At the scalar-relativistic PBE0 level, the isolated neutral Rb–Hf diatomic system (lowest-lying state found, measured from the free-atom dissociation limit) (remark: not checked against measurements; lacks spin-orbit coupling, which matters here) shows an interaction potential at an internuclear distance of 3 Å of -0.053 eV.
At the scalar-relativistic PBE0 level, the isolated neutral H–Br diatomic system (lowest-lying state found, measured from the free-atom dissociation limit) (remark: not checked against measurements) shows an interaction potential at an internuclear distance of 1.2 Å of -3.039 eV.
According to scalar-relativistic CCSD(T), the isolated neutral Al–Kr diatomic system (lowest-lying state found, measured from the free-atom dissociation limit) (remark: not checked against measurements) has an interaction potential at an internuclear distance of 0.3 Å of 3624.8 eV, an interaction potential at an internuclear distance of 0.35 Å of 2468.7 eV, an interaction potential at an internuclear distance of 0.4 Å of 1755.8 eV, an interaction potential at an internuclear distance of 0.45 Å of 1296.9 eV, an interaction potential at an internuclear distance of 0.5 Å of 981.2 eV and an interaction potential at an internuclear distance of 0.6 Å of 563.6 eV.
At the scalar-relativistic ωB97M-V level, the isolated neutral Sn–Hf diatomic system (lowest-lying state found, measured from the free-atom dissociation limit) (remark: not checked against measurements) shows an interaction potential at an internuclear distance of 0.4 Å of 7992.1 eV, an interaction potential at an internuclear distance of 0.45 Å of 5499.2 eV, an interaction potential at an internuclear distance of 0.5 Å of 3892.5 eV, an interaction potential at an internuclear distance of 0.6 Å of 2106.7 eV, an interaction potential at an internuclear distance of 0.7 Å of 1205.6 eV and an interaction potential at an internuclear distance of 0.8 Å of 708.5 eV.